Calculated properties

amorphous indium gallium zinc oxide with an atomic ratio of In:Ga:Zn = 1:3:2, O atom (bonded to 3 Ga; 2.44 Å from the defect) at an O vacancy (charge 0; the missing O was bonded to 1 Ga and 3 Zn; nearest metals Zn at 1.2 Å, Ga at 1.4 Å, Zn at 3.0 Å, Zn at 3.2 Å and Ga at 3.2 Å) | LAK on r2SCAN geometries (remark: such values missed their lab check; a learned potential made the glass; includes a lasting rearrangement of the glass) | quadrupole coupling C_Q of ¹⁷O: 4.29 MHz
non-crystalline Ga-Zn oxide of metal composition Ga:Zn = 1:2, O atom (bonded to 2 Ga and 2 Zn at 1.89 to 2.15 Å), quenched structure 7, no defects | r2SCAN (remark: such values missed their lab check; a learned potential made the glass) | quadrupole coupling C_Q of ¹⁷O: 4.37 MHz | field-gradient asymmetry η: 0.62
non-crystalline In-Ga oxide of metal composition In:Ga = 1:2, O atom (bonded to 2 In and 1 Ga at 1.80 to 2.22 Å), quenched structure 7, no defects | r2SCAN (remark: such values missed their lab check; a learned potential made the glass) | quadrupole coupling C_Q of ¹⁷O: 4.32 MHz | field-gradient asymmetry η: 0.33
non-crystalline In-Zn oxide of metal composition In:Zn = 1:5, O atom (neighbours Zn at 1.98 Å (which has 4 O), Zn at 2.02 Å (4 O), In at 2.18 Å (5 O), In at 2.34 Å (5 O); 2.62 Å from the defect) at an O vacancy holding one H (charge +1; as H on metal; the missing O was bonded to 2 In and 1 Zn; nearest metals Zn at 2.0 Å, In at 2.1 Å, In at 2.5 Å, Zn at 2.8 Å and Zn at 3.2 Å) | r2SCAN (remark: such values missed their lab check; a learned potential made the glass; the sign means little, as η is near 1) | quadrupole coupling C_Q of ¹⁷O: -2.32 MHz | field-gradient asymmetry η: 0.87
non-crystalline Ga-Zn oxide of metal composition Ga:Zn = 5:1, O atom (bonded to 2 Ga and 1 Zn at 1.84 to 2.11 Å), quenched structure 7, no defects | r2SCAN (remark: such values missed their lab check; a learned potential made the glass) | quadrupole coupling C_Q of ¹⁷O: 5.01 MHz | field-gradient asymmetry η: 0.80
amorphous In-Ga oxide (In:Ga = 2:1), O atom (bonded to 3 In and 1 Ga at 1.96 to 2.25 Å), defect-free, quenched sample 5 | HSE06 on r2SCAN geometries (remark: such values missed their lab check; a learned potential made the glass) | quadrupole coupling C_Q of ¹⁷O: -2.22 MHz
amorphous In-Ga oxide (In:Ga = 1:5), O atom (bonded to 1 In and 2 Ga at 1.85 to 2.05 Å), defect-free, quenched sample 8 | HSE06 on r2SCAN geometries (remark: such values missed their lab check; a learned potential made the glass) | quadrupole coupling C_Q of ¹⁷O: 5.24 MHz
amorphous In-Zn oxide (In:Zn = 5:1), O atom (neighbours In at 2.11 Å (which has 5 O), In at 2.23 Å (5 O), In at 2.30 Å (6 O), In at 2.31 Å (6 O); 2.41 Å from the defect) at interstitial H (charge -1; as H on metal; nearest metals In at 1.9 Å, In at 2.0 Å, In at 2.8 Å, Zn at 3.0 Å and In at 3.2 Å) | r2SCAN (remark: such values missed their lab check; a learned potential made the glass; usually not the lowest form at this charge; includes a lasting rearrangement of the glass) | quadrupole coupling C_Q of ¹⁷O: -4.23 MHz | field-gradient asymmetry η: 0.42
amorphous indium gallium zinc oxide with an atomic ratio of In:Ga:Zn = 1:1:2, O atom (bonded to 2 In and 1 Ga; 3.67 Å from the defect) at interstitial H (charge -1; as a hydroxyl; nearest metals Zn at 2.4 Å, In at 2.6 Å, In at 2.7 Å, Ga at 2.9 Å and Zn at 2.9 Å) | r2SCAN (remark: such values missed their lab check; a learned potential made the glass; it may ionize in a larger cell; metals trap two of the electrons, and in HSE06 such forms are almost never as stable as charge +1; includes a lasting rearrangement of the glass) | quadrupole coupling C_Q of ¹⁷O: 3.65 MHz | field-gradient asymmetry η: 0.77
amorphous In-Zn oxide (In:Zn = 1:2), O atom (bonded to 2 In and 2 Zn; 3.76 Å from the defect) at interstitial H (charge -1; as H on metal; nearest metals Zn at 1.6 Å, In at 2.2 Å, Zn at 2.4 Å, Zn at 3.1 Å and In at 3.3 Å) | HSE06 on r2SCAN geometries (remark: such values missed their lab check; a learned potential made the glass; usually not the lowest form at this charge) | quadrupole coupling C_Q of ¹⁷O: 2.32 MHz
amorphous indium gallium zinc oxide with an atomic ratio of In:Ga:Zn = 1:4:1, O atom (bonded to 1 In and 2 Ga; 3.43 Å from the defect) at an O vacancy (charge +2; the missing O was bonded to 1 In, 2 Ga and 1 Zn; nearest metals Ga at 1.9 Å, Zn at 2.2 Å, In at 2.3 Å, Ga at 2.4 Å and Ga at 3.5 Å) | r2SCAN (remark: such values missed their lab check; a learned potential made the glass; includes a lasting rearrangement of the glass) | quadrupole coupling C_Q of ¹⁷O: 5.28 MHz | field-gradient asymmetry η: 0.65
amorphous Ga2O3, O atom (bonded to 3 Ga at 1.84 to 2.02 Å), quenched structure 5, no defects | r2SCAN (remark: such values missed their lab check; a learned potential made the glass) | quadrupole coupling C_Q of ¹⁷O: 5.84 MHz | field-gradient asymmetry η: 0.70
non-crystalline In-Zn oxide of metal composition In:Zn = 2:1, O atom (bonded to 4 In at 2.15 to 2.28 Å), quenched structure 4, no defects | HSE06 on r2SCAN geometries (remark: such values missed their lab check; a learned potential made the glass) | quadrupole coupling C_Q of ¹⁷O: 1.75 MHz
amorphous Ga-Zn oxide (Ga:Zn = 2:1), O atom (bonded to 2 Ga and 1 Zn; 2.95 Å from the defect) at an O vacancy holding two H (charge 0; as two H on metals; the missing O was bonded to 2 Ga and 1 Zn; nearest metals Ga at 1.7 Å, Ga at 1.9 Å, Zn at 2.0 Å, Zn at 3.0 Å and Ga at 3.1 Å) | HSE06 on r2SCAN geometries (remark: such values missed their lab check; a learned potential made the glass) | quadrupole coupling C_Q of ¹⁷O: 5.55 MHz
amorphous indium gallium zinc oxide with an atomic ratio of In:Ga:Zn = 2:1:3, O atom (bonded to 2 In and 2 Zn; 3.10 Å from the defect) at an O vacancy holding one H (charge +1; as H on metal; the missing O was bonded to 1 Ga and 3 Zn; nearest metals Zn at 1.8 Å, Zn at 2.0 Å, Zn at 2.3 Å, Ga at 2.9 Å and Zn at 3.4 Å) | HSE06 on r2SCAN geometries (remark: such values missed their lab check; a learned potential made the glass) | quadrupole coupling C_Q of ¹⁷O: 3.24 MHz
amorphous indium gallium zinc oxide with an atomic ratio of In:Ga:Zn = 2:1:2, O atom (bonded to 2 In and 1 Zn; 2.85 Å from the defect) at an O vacancy holding one H (charge -1; as H on metal; the missing O was bonded to 3 In and 1 Zn; nearest metals In at 1.8 Å, In at 2.2 Å, Zn at 2.2 Å, In at 2.3 Å and Zn at 3.7 Å) | HSE06 on r2SCAN geometries (remark: such values missed their lab check; a learned potential made the glass; it may ionize in a larger cell; metals trap two of the electrons, and in HSE06 such forms are almost never as stable as charge +1) | quadrupole coupling C_Q of ¹⁷O: 6.24 MHz